r²SCAN gives Ni at the Σ3 (112)[1-10] symmetric tilt grain boundary in fcc Cu (substituting for Cu 3.0 Å from the boundary plane, one solute atom per 0.63 nm²) (remark: this method missed its lab check) a solute segregation energy, referenced to a substitutional site in bulk Cu (negative values favour segregation) of -0.02 eV.